First-principles data

Sc4Au3Zn in P4/mmm; BEEF-vdW; calculated band gap 0.00 eV
RbGaHf2O6 in P4/mmm, +4.5% biaxial strain in the (110) plane; DFT-r2SCAN; mean electron mass 0.47 electron masses
monoclinic ordered Ga0.25Sc0.5In0.25N in P2/m; DFT-PBEsol; static permittivity 64.7
FeNi2 in P-3m1; WC; volume 10.7 Å³ per atom